Task: estimate the TPSS result for the (111) surface of Cs2ZrCl6 in Fm-3m (12.0 Å film).
Answer: electron affinity 2.95 eV

Q: What does DFT-r2SCAN give for a (010) slab of orthorhombic ZnBeS2 in Pmn21, orthorhombic (14.5-Å-thick slab)?
A: The electron affinity is 2.92 eV.